First-principles data

Calculations on the point defect V_P^{0} in a sheet of AsPTe3 (relative to the pure elements, supercell of 30 atoms) with DFT-r2SCAN (remark: doubtful: it includes the strain energy of another functional's geometry) yield a defect formation energy of 1.26 eV.

Calculations on the (001) surface of rutile HfO2 (space group P42/mnm) (8.0 Å film) with DFT-PBEsol yield an ionization potential of 5.16 eV.

With rVV10, we obtain for the (10-10) surface of NbW2 (space group P-3m1) (15.6 Å film) a calculated band gap of 0.00 eV.

With DFT-PBE, we obtain for a neutral O vacancy (next to 3 In and 1 Zn) in InGaZnO4 (space group R3m) (28-atom cell, from the pure elements) a defect formation energy of 3.99 eV.

Calculations on the (010) face of orthorhombic Lu2Sc3N5 (space group Immm) (d_slab = 9.2 Å) with DFT-PBE yield an ionization potential of 3.39 eV.

With DFT-PBE, we obtain for the (010) surface of CaMgC2N4 (space group C2/m) (5.2 Å film) an electron affinity of 1.71 eV.

Experimentally, bulk CaO (Fm-3m) has a band gap of 6.9 eV (direct, optical). With HSE06@PBE, we obtain for the (001) surface of rock-salt CaO (space group Fm-3m) (14.2 Å film) a calculated band gap of 4.33 eV.

With HSE06@PBE, we obtain for the (11-20) face of trigonal SrBiSbO6 (space group P312) (d_slab = 5.4 Å) a calculated smallest direct gap of 2.973 eV.